Simulation summary

| Formula | Space group | Functional | ρ [g/cm³] | Decomposition energy (negative if stable) [meV/atom] | E_coh [eV atom⁻¹] |
|---|---|---|---|---|---|
| BiRuTcO6 | R3 | r²SCAN | 7.37 | 180 | 4.77 |
| GaNbTe3 | C2/m | r²SCAN+rVV10 | 6.31 | 107 | 3.85 |